Calculated properties

aqueous Y-O scission with HCl as the etching species (YCl₂(H₂O)-OY(OH)₂(H₂O) cluster for Y₂O₃) (3 further explicit waters, etchant at 1 mol/L, its parts already together, a path on which the metal first binds the new group) was studied in ωB97M-V/SMD//B3LYP-D4 (remark: this method missed its lab check; the metal has fewer neighbors than in many solids, so may react far more easily than its film; the metal may hold too few waters; ωB97M-V's barriers on metals are below measured ones; forms with a further bridge, which can be much lower, were left out), where its gas-phase electronic part of the Gibbs energy barrier at 25 °C equals -51.0 kJ/mol, its continuum solvation part of the Gibbs energy barrier at 25 °C equals 116.4 kJ/mol, its zero-point part of the Gibbs energy barrier at 25 °C equals -9.0 kJ/mol, its thermal enthalpy part of the Gibbs energy barrier at 25 °C equals 2.5 kJ/mol and its entropic (-TΔS) part of the Gibbs energy barrier at 25 °C equals -6.9 kJ/mol.
Within r²SCAN on r²SCAN+rVV10 geometries, an N atom (in Cl5H5HfN3Si2; bonded to 2 H, Si and Hf; donating an H bond to Cl) of the adsorbed product of the step Hf-N-H* + Si2Cl6 → Hf-N-Si(SiCl3)Cl2* + HCl (earlier: HfCl4 binds at N-H and loses Cl as HCl, then NH3 replaces the grafted group's Cl with NH2, releasing HCl (three times); SiCl3 = trichlorosilyl) on β-Si₃N₄(0001) slab terminated by 6.0 NH₂ and 6.0 NH per square nanometer of surface (coverage 0.67 per nm²) (remark: the product may have lower forms) is found to have a Bader charge of N (ground state) of -1.53 e, a Bader charge of N (with the core hole, counting its charge) of -1.39 e and an adsorbate's gain of Bader electrons with the core hole (which overstates the charge transfer) of 0.18.
The 17 non-hydroxyl O atoms (those within 4 Å of the defect) at an O vacancy holding two H (charge +2; as one H on metal and a hydroxyl; the missing O was bonded to 4 In; nearest metals In at 1.9 Å, In at 2.4 Å, In at 2.5 Å, In at 2.9 Å and Zn at 3.5 Å) in amorphous In-Zn-O with In:Zn = 2:1 was studied in r2SCAN (remark: not checked against measurements; a learned potential made the glass; without the cell's charged background, about 0.2 eV higher per unit of positive charge), where its mean initial-state O 1s binding-energy shift (relative to the same atoms without the defect) equals 0.17 eV.
Within r2SCAN, H at an O vacancy near the interface of Al-doped HfO₂/SiO₂ on Si(001) (0.5 Å into the amorphous SiO2 from interface 2, the first interface of SiO2 with HfO2) (remark: one site in one model; the passivant doesn't stay bonded at the defect; includes a wider rearrangement of the stack; the same calculation in HSE06 missed its lab check) is found to have a transition level above valence band of Si (+1/-1) of 0.53 eV.
an extra Sn atom in silicon-rich hydrogenated amorphous silicon nitride (SiN:H) with 13% H (mean over cells' lowest sites) was studied in HSE06 on r²SCAN geometries (remark: not checked against measurements; the glass is a bond-switching model), where its transition level above valence band (+2/0) equals 0.96 eV.
Co solute substituting for Pt at the 60° dislocation with Burgers vector 1/2⟨110⟩ in Pt (space group Fm3̄m, #225) (Burgers vector 1/2⟨110⟩, line along ⟨110⟩, glide plane (111), one defect per 8.3 Å of line) was studied in PBEsol, where its distance from Co to its nearest atom (in the bulk) equals 2.72 Å, its Löwdin charge of Co (in the bulk) equals 0.50 e and its Hirshfeld moment of Co (in the bulk) equals 2.07 μB.
The band of the symmetric Si-O stretch of OH bonded to Si (2 modes per cell) at the reacting site before the step O-H* + HfCl4 → O-HfCl3* + HCl on alpha-quartz SiO₂(0001) carrying 9.7 geminal silanols per square nanometre (1.4 nm² cell) was studied in rev-vdW-DF2 (remark: not checked against measurements; less sure, as it couples to atoms that were held), where its infrared intensity (per cell, field normal to the surface) equals 120 km/mol.
Within ωB97M-V/SMD//B3LYP-D4, the second transition state in the aqueous cleavage of the Ti-N bond of Ti(OOH)(OH)2-NHTi(OH)3 (a cluster model of titanium nitride in peroxide) by HO2⁻ (keeping its O-O bond) (3 further explicit waters, etchant at 1 mol/L, a path on which the metal first binds the new group; at this point: H transfer) is found to have a Ti-N Wiberg bond order (bond to the leaving group) of 0.45, an intrinsic atomic orbital charge on the central Ti of 1.38 e and an intrinsic atomic orbital charge on the leaving N of -0.95 e.
Within ωB97X-D3(BJ), gas-phase ligand exchange between RhF₆ and BCl₃ to form RhClF₅ and BCl₂F is found to have a Rh-F distance (reacting bond in the first reactant) of 1.81 Å, a Rh-F Mayer bond order (reacting bond in the first reactant) of 0.90, a Hirshfeld charge on the Rh in the first reactant of 1.05 e, a B-Cl distance (reacting bond in the second reactant) of 1.74 Å, a B-Cl Mayer bond order (reacting bond in the second reactant) of 1.33 and a Hirshfeld charge on the B in the second reactant of 0.16 e.
the formation of H* and I* from HI* on Si-terminated tetragonal WSi₂(112) precovered with 14.5 × 10¹⁴ F atoms/cm² (1.24 nm² cell) was studied in rev-vdW-DF2 (remark: this method missed its lab check on clean surfaces' barriers; the surface itself rearranges; the layer rearranges into a lower form than its reference; the layer has a lower arrangement that the search missed; counts from the reactant's rearranged layer; the top may be too high, as its layer is in a higher form than the reactant's; may include a further rebuilding of the surface), where its activation barrier from the adsorbed reactant equals 0.60 eV.
A Ga atom (bonded to 6 O at 1.91 to 2.20 Å) in amorphous Ga₂O₃ (defect-free, quenched sample 5) was studied in r2SCAN (remark: such values missed their lab check; a learned potential made the glass), where its quadrupole coupling C_Q of ⁷¹Ga equals -16.8 MHz and its field-gradient asymmetry η equals 0.76.
Within optB88-vdW//rev-vdW-DF2, the reaction Al(CH3CH(CH2)CH3)2* + CuCl* → Al(CH3CH(CH2)CH3)2Cl* + Cu* on Al/Cu-terminated θ-CuAl2(101) (remark: the same calculation in rev-vdW-DF2 missed its lab check; the saddle is only one stage's, and another may be higher; DFT didn't follow the whole path) is found to have an activation barrier from the separately adsorbed reactants of 0.00 eV.
Within HISS, V_O near the a-La₂O₃/a-SiO₂ interface (3.3 Å into the amorphous SiO2 from interface 1, at a site bonded to 2 Si) (remark: one site in one model; the same calculation in HSE06 missed its lab check) is found to have an effective correlation energy U (charge +1) of -0.68 eV and an effective correlation energy U (charge 0) of 4.02 eV.
Within r²SCAN + transition-state theory with a kT/h prefactor, V_O near the Al₂O₃/InP(001) interface (In-terminated InP) (1.1 Å into the amorphous Al2O3 from interface 1, the upper cation-terminated (001) face of InP against Al2O3, total charge +1, reaction: H in the O vacancy → the vacancy + H on a nearby anion) (remark: one path at one site in one model; not checked against measurements) is found to have a log10 of the zero-point-corrected forward rate per second (at 125 °C) of -6.0 and a log10 of the zero-point-corrected forward rate per second (at 400 °C) of 1.9.
The band of the antisymmetric Si-O stretch of O bonded to two Al and Si (mixed with the rock of CH3 bonded to Si; one mode per cell) at the reacting site after the step O-H* + O-SiMe2(NMe2)* → (O)2SiMe2* + HNMe2 (earlier: SiMe2(NMe2)2 binds at O-H and loses NMe2 as HNMe2) on hydroxylated α-Al₂O₃(0001) (15.3 bridging OH/nm²) (1.4 nm² cell) was studied in PBEsol (remark: not checked against measurements; the product may have lower forms), where its infrared intensity (per cell, field normal to the surface) equals 42 km/mol.
Within rev-vdW-DF2, the band of the Si-H stretch of SiH bonded to three Ru (one mode per cell) at the reacting site after the step SiH3(NiPr2) → SiH3* + NiPr2* on pristine Ru(0001) slab (1.0 nm² cell) (remark: such values missed their lab check in r2SCAN+rVV10; the product may have lower forms) is found to have a harmonic wavenumber of 2105 cm-1.
Within DD-PBE0 on HSE06 geometries, Be substituting for Si in beta-SiC (3C polytype, charge 0, spin 1, about C2v symmetry, nucleus: Si with 4 C at 1.86 to 1.89 Å, 3.66 Å from the atom with the most spin, mean of 2 alike) is found to have a net spin on the atom (in its Voronoi cell) of 0.000 electrons.
Within r²SCAN+rVV10, an F atom (in F5W; bonded to W; F-W 1.89 Å) of the adsorbed product of the step WF6 → WF5* + F* on pristine iridium (111) substrate (coverage 0.98 per nm²) (remark: the product may have lower forms) is found to have a height above the adsorbate-free surface's top heavy atom of 4.2 Å.
Within LAK ΔSCF on r²SCAN geometries, a random atom in amorphous Ga-Zn-O with Ga:Zn = 2:1 (defect-free) (remark: not checked against measurements; a learned potential made the glass) is found to have a core-level Ga 2p binding-energy shift (relative to its element's mean in the defect-free film, mean over 16 sites) of -0.05 eV, a core-level Ga 2p binding-energy shift (relative to its element's mean in the defect-free film, lowest of 16 sites) of -0.50 eV, a core-level Ga 2p binding-energy shift (relative to its element's mean in the defect-free film, highest of 16 sites) of 0.31 eV, a scatter (1σ) of the core-level Ga 2p binding-energy shift (over 16 sites) of 0.22 eV, a core-level O 1s binding-energy shift (relative to its element's mean in the defect-free film, mean over 64 sites) of 0.04 eV and a core-level O 1s binding-energy shift (relative to its element's mean in the defect-free film, lowest of 64 sites) of -1.07 eV.
the splitting of surface-bound CoCl₂ into surface-bound CoCl and Cl on the Co/Si-terminated (100) face of CoSi already carrying 13.7 adsorbed silicon atoms per square nanometer (1.17 nm² cell) was studied in RPBE//rev-vdW-DF2 (remark: this method puts whole depositions too far uphill; it may split as it lands; the surface itself rearranges; the layer rearranges into a higher form than its reference, and a lower one may exist), where its reaction energy (each species adsorbed separately) equals -1.13 eV.
Within DD-RSH-CAM, Ga substituting for Zn in zinc-blende ZnS (remark: this method missed its lab check) is found to have a transition level above valence band (+1/-1) of 3.77 eV and a transition level below conduction band (+1/-1) of 0.32 eV.
A missing Al atom in zinc-blende AlAs (net spin 2 μB at charge -1 and 1 μB at charge -2) was studied in HSE06 (remark: the spin is unsure), where its mass-weighted displacement ΔQ between the charge states (-1/-2) equals 3.50 amu^½ Å and its largest displacement of an atom between the charge states (-1/-2) equals 0.31 Å.
Within ωB97M-V/SMD//B3LYP-D4, the oxidation of the Si-Ge bond in the SiGe cluster model Si(GeH₃)(OH)F-GeH₃ by aqueous peracetic acid (3 further explicit waters, etchant at 1 mol/L, multistep oxidation) (remark: this method missed its lab check; the change with temperature is unreliable; ωB97M-V's barriers for Ge and SiGe are far above those from measured etch rates) is found to have a Gibbs energy barrier at 80 °C (largest rise from the reactants or any minimum reached first) of 77.0 kJ/mol and a log10 of the Eyring rate per bond in s⁻¹ (80 °C, 1 mol/L of etchant) of 1.5.
The complex formed by a substitutional As impurity and a C interstitial in cubic diamond (C) (charge 0, spin 1/2, about Cs symmetry, nucleus: C with 3 C at 1.40 to 1.45 Å and 1 As at 1.81 Å, 1.4 Å from the atom with the most spin) was studied in DD-PBE0 on HSE06 geometries (remark: its atoms moved far from the named sites), where its isotropic ¹³C hyperfine coupling a equals -27.2 MHz, its axial ¹³C hyperfine coupling b (A∥ = a + 2b) equals -1.43 MHz and its net spin on the atom (in its Voronoi cell) equals 0.002 electrons.